crystal, case, functional, remark, energy of the proposed path's top above the separately adsorbed reactants [eV]
MoI2* + H* → MoI* + HI* on Mo(321), -, rev-vdW-DF2, "this method missed its lab check; no saddle, and the path may rise further; the top lies below the separated reactants or products", 2.06
the reaction Ru(EtCp)2* + O* → Ru(cyclo[C(CHCH3)CHCHCHCH])(EtCp)* + OH* on Ru(0001) precovered with 5.0 O per nm², 1.59 nm² cell, rev-vdW-DF2, "this method missed its lab check on clean surfaces' barriers; no saddle, and the path may rise further", 1.39
Al(CH3)2* + RuCl2(CO)3* → Al(CH3)2Cl* + RuCl(CO)3* step on the (100) surface of RuAl with Al termination, -, RPBE//rev-vdW-DF2, "close to its periodic image, so may depend on the cell's size; no saddle, as the path falls straight to the products", 0.10
Ti(CH3)Cl2(ads) + AlH3Cl(ads) → TiH(CH3)Cl2(ads) + AlH2Cl(ads) on Al-terminated γ-TiAl(110), -, optB88-vdW//rev-vdW-DF2, "the same calculation in rev-vdW-DF2 missed its lab check; a bond is so stretched that an adsorbate may be little more than its pieces; no saddle, as the path falls straight to the products", 0.11